| formula | space group | system | theory | remark | ΔE_f [eV atom⁻¹] | experiment |
|---|---|---|---|---|---|---|
| ZnTlGe | P6₃mc, No. 186 | - | DFT-PBEsol | - | 0.23 | - |
| Sc₂InAlN₄ | R-3m, No. 166 | - | DFT-PBEsol | - | -1.23 | - |
| Ge₆SSe₃Te₂ | C2/m, No. 12 | - | r2SCAN+rVV10 | - | -0.10 | - |
| BiAlO₃ | R3m, No. 160 | - | DFT (r2SCAN) | doubtful: it includes the strain energy of another functional's geometry | -1.58 | - |
| In₃GaTe₂Se₂ | P3m1, No. 156 | - | r2SCAN+D3(BJ) | - | -0.53 | - |
| Pd2SnSi | Pmn21 | - | PET-MAD-S 1.6 (machine-learned potential) | - | -0.49 | - |
| cubic PbHfO3 | Pm-3m | started as Pmmm | rSCAN | - | -2.84 | - |
| Y2Ag5Al | R-3m | - | DFT-PBE | - | -0.29 | - |
| Pb₂NbRuO₆ | P4/mmm, No. 123 | - | DFT-PBE | - | -1.54 | - |
| Sc₂CH₂ | I-4m2, No. 119 | - | PET-OMAD-S (machine-learned potential) | - | -0.22 | - |
| Al₂NBr | P-6m2, No. 187 | - | rVV10 | - | -0.62 | - |
| Sc₂GaAlS₆ | Cm, No. 8 | - | DFT (r2SCAN) | - | -1.51 | - |
| CoAg₃ | Pmmm, No. 47 | - | MACE-MPA-0 (machine-learned potential) | - | 0.31 | - |
| LiPdSi₂ | Cmcm, No. 63 | - | DFT (r2SCAN) | doubtful: it includes the strain energy of another functional's geometry | -0.29 | - |
| Ta₂Zr₃Al | R32, No. 155 | - | PET-OMat-S (machine-learned potential) | - | 0.06 | - |
| RuCoNiSi₆ | P3m1, No. 156 | - | DFT-PBEsol | - | -0.46 | - |
| TaRuAlCo | Pmmm, No. 47 | - | DFT-PBEsol | - | -0.45 | - |
| Rb5AuSb2 | R-3m | - | MACE-MPA-0 (machine-learned potential) | - | -0.44 | - |
| NaCu₃Ru₂S₆ | C2/m, No. 12 | - | rev-vdW-DF2 | - | -0.36 | - |
| Nb₂Ti₂Se₅Te₃ | Pm, No. 6 | - | SevenNet-0 (machine-learned potential) | doubtful: it includes the strain energy of another functional's geometry | -0.85 | - |
| NbMoNi₆ | P-6m2, No. 187 | - | SevenNet-0 (machine-learned potential) | - | -0.23 | - |
| Zn₄S₂SeTe | P3m1, No. 156 | - | PBE+D3(BJ) | doubtful: it includes the strain energy of another functional's geometry | -0.64 | - |
| Ga3Al2PAs4 | R3m | - | DFT (LDA) | doubtful: it includes the strain energy of another functional's geometry | -0.40 | - |
| Ge4SSe3 | Cm | - | r2SCAN+rVV10 | - | -0.24 | - |
| cubic perovskite BFO | - | - | DFT-PBEsol | - | -1.18 | - |
| Ir₂N | Fm-3m, No. 225 | - | DFT-PBEsol | - | 1.40 | - |
| CoAl₃ | P4/mmm, No. 123 | - | DFT-PBEsol | - | -0.28 | CoAl3 (phase not stated): formation enthalpy = -36.4 kcal/mol (298 K) |
| HfGe₅N₈ | R-3m, No. 166 | - | DFT (r2SCAN) | doubtful: it includes the strain energy of another functional's geometry | -0.24 | - |
| FeNi5 | P-3m1 | - | DFT-PBEsol | doubtful: it includes the strain energy of another functional's geometry | 0.10 | - |
| MoCrSb₄ | P2/m, No. 10 | - | DFT (LDA) | doubtful: it includes the strain energy of another functional's geometry | 0.18 | - |
| Si₅Ge₃ | P-43m, No. 215 | - | SevenNet-0 (machine-learned potential) | - | -0.01 | - |
| WSiC₂ | P3m1, No. 156 | - | PW91 | - | 0.18 | - |